GGA-PBE run on WSeTe [P63mc], 2D slab, thickness of 3 layers (remark: doubtful) finished: ionisation energy = 5.29 eV
PBE+D4 run on wurtzite boron phosphide(11-20), slab thickness = 14.4 Å finished: ionisation energy = 5.32 eV
GGA-PBEsol run on Ge3Si(100) [P-4m2], 13.9 Å layer with hydrogen surface passivation finished: ionisation energy = 4.33 eV
HSE run on ZrSiC2(11-20) [R3m], slab thickness = 4.9 Å finished: ionisation energy = 3.84 eV
PBE+D3 run on Al2PAs(11-20) [R3m], slab thickness = 9.9 Å finished: ionisation energy = 5.43 eV
PW91 run on titania (TiO2), (001) surface slab, ca. 9 Å thick, outermost oxygen exchanged for sulfur finished: ionisation energy = 7.22 eV
GGA-PBE run on Bi4Sb2STe8 [C2/m], 2D slab, thickness of 2 layers finished: ionisation energy = 4.93 eV
r²SCAN run on silicon (Si), (001) surface, 8.2 Å layer with hydrogen surface passivation finished: ionisation energy = 5.31 eV
GGA-PBEsol run on GaAlAsSb(11-20) [P3m1], slab thickness = 6.3 Å finished: ionisation energy = 5.10 eV
WC run on stannic oxide (SnO2) [P3221], (0001) surface, slab thickness = 10.6 Å finished: ionisation energy = 7.51 eV; vs lab value: SnO2 (P42/mnm): ionisation energy = 8.6 eV
rev-vdW-DF2 run on 3R-molybdenum ditelluride, 2D slab, thickness of 3 layers (remark: doubtful) finished: ionisation energy = 4.91 eV; vs lab value: MoTe2 (P63/mmc): ionisation energy = 4.9 eV ((0001) face, photoemission)
HSEsol run on Sb2SeTe2 [R3m], 2D slab, thickness of 2 layers (remark: doubtful) finished: ionisation energy = 5.74 eV
RPBE run on In6Te5S, 2D slab (remark: doubtful) finished: ionisation energy = 5.46 eV
r²SCAN run on norsethite BaMgC2O6(11-20) [R-3m], slab thickness = 5.0 Å finished: ionisation energy = 6.80 eV
HSE06@PBE run on InAlN2 [Pna21], (100) surface, 14.3 Å film finished: ionisation energy = 6.15 eV
PBE+D3(BJ) run on zinc-blende cadmium(II) sulfide(110), slab thickness = 6.3 Å finished: ionisation energy = 5.91 eV; vs lab value: CdS (phase not stated): ionisation energy = 6.7 eV (single crystal, (110) face, 1x1 surface)
rev-vdW-DF2 run on Sn2GeSe6 [C2/m], 2D slab, thickness of 2 layers finished: ionisation energy = 5.97 eV
HSE06@PBE run on Tl3AsSe3 [R3m], (11-20) surface, 14.6 Å film finished: ionisation energy = 4.95 eV
r²SCAN run on GeSSe [P2/m], 2D slab, thickness of 3 layers finished: ionisation energy = 5.93 eV
HSE03 run on InGaAlAs3, (10-10) film, about 7 Å thick (on the ordered crystal's own axes), with Sb for the outermost As finished: ionisation energy = 4.29 eV
SCAN run on TlGaSSe, neutral Tl-on-Ga antisite in a sheet, 36-atom cell (remark: doubtful) finished: ionisation energy = 5.68 eV
r²SCAN run on LiSbTe2(10-10) [P-3m1], slab thickness = 14.8 Å finished: ionisation energy = 5.05 eV
LDA run on CdPdO2 [Pmna], (110) surface, 3.5 Å film finished: ionisation energy = 5.88 eV
HSE run on calcium fluoride (CaF2), (111) surface slab, ~9 Å thick finished: ionisation energy = 9.66 eV